Calculated properties

When NaTl (P4/mmm) (Pm-3m order) is calculated with PBE (remark: doubtful), the energy relative to the Fd-3m order is 19.74 meV/atom.